RPBE//r2SCAN+rVV10 run on Si(111), with one H on each top Si atom, after adsorbing 10.4 H per nm², removal of one surface atom as SiH2(g), 1.15 nm² cell (remark: not checked against measurements; a rebuilt layer, which a real surface needn't reach; an upper bound) finished: E_removal (easiest site found, any ligands from the surface) = 4.10 eV
RPBE//r2SCAN+rVV10 run on aminated monoclinic HfO2(001), with 3.8 bridging NH2 and 3.8 bridging OH per nm², after adsorbing 3.8 HCl per nm², removal of one surface atom as H2O(g), 1.05 nm² cell (remark: not checked against measurements; a rebuilt layer, which a real surface needn't reach; an upper bound; the starting surface has a lower form) finished: E_removal (easiest site found, any ligands from the surface) = 1.43 eV
HSE06//r2SCAN+rVV10 run on initially bare Ge(100), with buckled dimers (p(2×2)), after adsorbing 9.4 Br per nm², removal of one surface atom as GeBr2(g), 1.28 nm² cell (remark: not checked against measurements; a rebuilt layer, which a real surface needn't reach; an upper bound) finished: E_removal (easiest site found, any ligands from the surface) = 0.39 eV
r2SCAN+rVV10 run on initially clean a-InGaZnO4 after O → 2 Cl exchange at 1.7 O sites per nm², removal of one surface atom as GaCl3(g), 1.16 nm² supercell (remark: not checked against measurements; an upper bound; one patch of a glass that a learned potential made) finished: E_removal (easiest site found, any ligands from the surface) = 5.23 eV
HSE06//r2SCAN+rVV10 run on O-modified H:Si0.5Ge0.5(100)-(2×1) (0.8 O adsorbed per nm², initially one H per dimer atom), removal of one surface atom as SiO(g), 1.23 nm² supercell (remark: not checked against measurements; a rebuilt layer, which a real surface needn't reach; an upper bound; one random arrangement of the alloy) finished: E_removal (easiest site found, any ligands from the surface) = 4.65 eV
r2SCAN+rVV10 run on H adsorbed on clean Al(111), coverage 29.0 nm⁻², removal of one surface atom as AlH3(g), 0.83 nm² supercell (remark: not checked against measurements; a rebuilt layer, which a real surface needn't reach; an upper bound) finished: E_removal (easiest site found, any ligands from the surface) = 2.31 eV
rev-vdW-DF2//r2SCAN+rVV10 run on O adsorbed on clean Ru(0001), coverage 5.3 nm⁻², removal of one surface atom as RuO4(g), 0.76 nm² supercell (remark: not checked against measurements; an upper bound) finished: E_removal (easiest site found, any ligands from the surface) = 10.16 eV
rev-vdW-DF2//r2SCAN+rVV10 run on initially bare Mo(110), after adsorbing 1.2 F per nm², removal of one surface atom as Mo(g), 0.84 nm² cell (remark: not checked against measurements; an upper bound) finished: E_removal (easiest site found, any ligands from the surface) = 7.75 eV